Calculated properties

Formula, Symmetry, Functional, Result
CaNiOTe, P21/m, HSE06, calculated smallest direct gap 1.54 eV; calculated SOC-corrected band gap 1.26 eV
beta-CrO(OH), "Pmn2_1, orthorhombic", HSE06, calculated smallest direct gap 4.58 eV
Ba5Bi4, Cmce, HSE06, "calculated smallest direct gap 0.78 eV; calculated SOC-corrected band gap 0.25 eV; calculated direct gap Eg,dir with spin-orbit coupling included 0.52 eV"
CuSe2O5, "P2_1/c, monoclinic", HSE06, calculated smallest direct gap 3.93 eV
C12H12N2O6, "P-1, triclinic", r2SCAN+rVV10, calculated smallest direct gap 2.99 eV
CeS2Cl5, "P1, triclinic", HSE06, calculated smallest direct gap 3.20 eV
LuCo(CO3)2, "R-3, rhombohedral", HSE06, calculated smallest direct gap 2.18 eV
Ba2LaFeO5, "P2_1/c, monoclinic", HSE06, calculated smallest direct gap 4.43 eV